Simulation summary

BEEF-vdW on rescaled rev-vdW-DF2 geometries gives F in place of one Si atom in the top plane of the Si-terminated ZrSi2(021) surface (axes c < a < b, F relaxes off the site) (remark: the same calculation in rev-vdW-DF2 missed its lab check on pure metals) an E$_f$(F_Si) vs. HF(g) − 0.5 H$_2$(g) and solid Si of -1.65 eV and a solute segregation energy (zero at the corresponding site 5.6 Å deep, negative where this site is more stable) of -2.88 eV.

ωB97X-D3(BJ) gives the transition state of the gas-phase ligand exchange Hf(N(CH3)2)4 + BH3 → HfH(N(CH3)2)3 + BH2N(CH3)2 (singlet path, step 2 of 2) an interatomic distance R(Hf-N) for the bond cleaved during the reaction of 3.45 angstrom, a MBO(Hf–N) for the bond broken during the reaction of 0.02, an interatomic distance R(B-H) for the bond cleaved during the reaction of 1.29 angstrom, a MBO(B–H) for the bond broken during the reaction of 0.60, a d(Hf–H) for the bond formed by the reaction of 2.05 angstrom and a Mayer bond order (MBO) of the Hf–H bond created during the reaction of 0.34.

r²SCAN on HSE06 geometries gives a B–Ge defect pair (B$_{Si}$–Ge$_{Si}$) in alpha-quartz SiO$_2$ (charge 0, spin 1/2, about C1 symmetry, nucleus: Si with 4 O at 1.61 to 1.62 Å, 3.65 Å from the atom with the most spin) (remark: the isotropic part lacks core polarization) a ²⁹Si isotropic hf coupling (A$_{xx}$ + A$_{yy}$ + A$_{zz}$)/3 of 1.35 MHz and an anisotropic ²⁹Si hyperfine constant b (A∥ = a + 2b) of -0.32 MHz.

r²SCAN ΔSCF on r²SCAN+rVV10 geometries gives Cl–Si(100)(2×1) with one Si–Cl bond per dimer atom a Si 2p3/2 core-level binding energy of an interior atom about 6 Å below the surface (relative to vacuum, calibrated against one experimental peak) of 104.93 eV.

LAK on r²SCAN geometries predicts that an In atom (neighbours O at 2.13, 2.16, 2.16 and 2.26 Å; H at 2.32 Å; nearest metal In at 3.20 Å; 2.0 Å from the defect) at an O vacancy holding one H (charge 0; as H on metal; the missing O was bonded to 3 In; nearest metals In at 2.0 Å, In at 2.3 Å, In at 2.5 Å, In at 3.0 Å and In at 3.5 Å) in amorphous In-Ga-Zn-O (In:Ga:Zn = 3:2:1) (remark: not checked against measurements; a learned potential made the glass; it may ionize in a larger cell; the isotropic part lacks core polarization; this form is never the stable one in HSE06) has an a$_{iso}$(¹¹⁵In) of 1541 MHz, a ¹¹⁵In A-tensor principal value (smallest by absolute value) of 1500 MHz, an A$_{mid}$(¹¹⁵In) (hyperfine principal value of intermediate magnitude) of 1506 MHz and a principal ¹¹⁵In hyperfine coupling constant of greatest magnitude of 1616 MHz.

LAK on r²SCAN geometries gives a Zn atom (bonded to 4 O; 3.75 Å from the defect) at interstitial H (charge -1; as H on metal; nearest metals Ga at 1.6 Å, In at 2.2 Å, Zn at 2.5 Å, In at 3.4 Å and Ga at 3.5 Å) in amorphous In-Ga-Zn-O (In:Ga:Zn = 1:1:4) (remark: such values missed their lab check; a learned potential made the glass; usually not the lowest form at this charge; includes a lasting rearrangement of the glass; the sign means little, as η is near 1) a ⁶⁷Zn quadrupolar coupling constant C_Q of 15.9 MHz.

r²SCAN ΔSCF on r²SCAN+rVV10 geometries predicts that a C atom (in C10H28N5Ta; bonded to 3 H and N; one of 9 alike) of reacted Ta(NMe2)5 (split into C10H28N5Ta (on Ir and O) and 2 × H (on Ir)) on p(2×2)-O/Ir(111) (0.25 ML, fcc hollow) (coverage 0.98 per nm²) (remark: not checked against measurements; other products may be lower) has a C 1s binding energy shift relative to C bonded to 3 H and N in gas-phase Ta(NMe2)5, with the work function of the adsorbate-free surface added of 0.68 eV, an initial-state part of the C 1s shift (relative to C bonded to 3 H and N in gaseous Ta(NMe2)5, after adding the adsorbate-free surface's work function) of 1.91 eV and a final-state (screening) part of the C 1s shift (relative to C bonded to 3 H and N in gaseous Ta(NMe2)5, after adding the adsorbate-free surface's work function) of -1.23 eV.

r2SCAN predicts that an O atom (bonded to 3 Ga; 3.28 Å from the defect) at an O vacancy holding two H (charge +2; as one H on metal and a hydroxyl; the missing O was bonded to 3 Ga; nearest metals Ga at 1.8 Å, Ga at 1.9 Å, Ga at 2.2 Å, Ga at 2.8 Å and Ga at 2.9 Å) in Ga$_2$O$_3$ (amorphous) (remark: not checked against measurements; a learned potential made the glass; without the cell's charged background, about 0.2 eV higher per unit of positive charge; with the core hole its sign may differ) has an initial-state O 1s binding energy relative to the average for oxygen in the defect-free film of 0.41 eV and an O 1s binding energy shift in the initial-state approximation, relative to the same atom without the defect of 0.14 eV.

ωB97M-V without VV10//ωB97X-D3(BJ) predicts that gaseous PtOF (name: fluorooxoplatinum) (remark: a ground state's spin is unsure) has a dipole moment μ of 0.98 D.

rev-vdW-DF2//r²SCAN+rVV10 gives the reaction [C11H19O2]* + Ru(tmm)(CO)3 → [C11H19O2]Ru(tmm)(CO)2* + CO (Ru(tmm)(CO)3 = tricarbonyl(trimethylenemethane)ruthenium) at a full inhibitor layer of 2,2,6,6-tetramethyl-3,5-heptanedione (enol) (bound by Hthd → C11H19O2* + ½ H2; 1.9 per nm²) on bare Ru(0001) surface (1.57 nm² cell) (remark: not checked against measurements) a reaction energy with the products still adsorbed, referenced to the separated reactants of 1.49 eV and a net reaction energy with reactants and products at infinite separation of 1.69 eV.

r2SCAN predicts that monoclinic (P21/c) ZrO$_2$ where La and Al occupy 6.25% and 6.25% of the cation sites and compensating vacancies occupy 3.12% of the O sites (stress-free, one quasi-random Zr28La2Al2O62 cell) (remark: not checked against measurements) has a computed band gap (counting any defect levels) of 4.07 eV.

r²SCAN+rVV10 predicts that anatase TiO2 with 2 Nd for Ti and 1 O vacancy in 8 formula units (lowest arrangement found, stress-free, space group P1, the ideal anatase cell's axes a ≤ b) (remark: not checked against measurements; the anatase cell is probably only metastable; the anatase cell is partly reconstructed) has a lattice parameter a of 3.717 angstrom, a unit-cell edge length b of 3.945 angstrom, a lattice parameter c of 10.781 angstrom, a V/f.u. of 38.89 Å³ and a maximum angular distortion of the unit cell from 90° of 9.1 °.

r²SCAN-D4//ωB97X-D3(BJ) predicts that electron-induced heterolytic cleavage of gas-phase Si(OH) into the Si cation and the OH anion (remark: not checked against measurements) has a minimum energy thermochemically required for the reaction at 0 K of 11.66 eV.

r²SCAN + Landauer transport gives a symmetric [1-10] tilt grain boundary on the (112) plane of C11b MoSi$_2$ containing Zn in place of Si (4.89 solute atoms per nm²) (remark: this method missed its lab check on pure metals' clean boundaries; may not be converged; sensitive to the cell, as the crystal has few channels) a RA_doped − RA_clean of 5.9 fΩ m², an area-normalized resistance of 20.8 fΩ m², a mean electron reflection probability of 73.0 % and a Landauer–Büttiker conductance per unit area of 0.03514 ×10¹⁵ S/m².

scalar-relativistic r²SCAN gives an isolated system of one neutral hydrogen atom and one neutral bromine atom (lowest electronic state found, relative to the separate atoms) (remark: not checked against measurements) an interaction potential at an internuclear distance of 1.2 Å of -3.124 eV.

HSE06 predicts that a Hf interstitial in monoclinic HfO$_2$ (P2$_1$/c, No. 14) (charge -1, spin 1/2, about C1 symmetry, nucleus: Hf with 7 O at 2.04 to 2.25 Å, 5.16 Å from the atom with the most spin) has a Voronoi atomic spin population ρ of 0.010 electrons, a net s-electron spin within the atom's projector augmented-wave sphere of 0.001 electrons and an integrated d spin density inside the atomic PAW sphere of 0.010 electrons.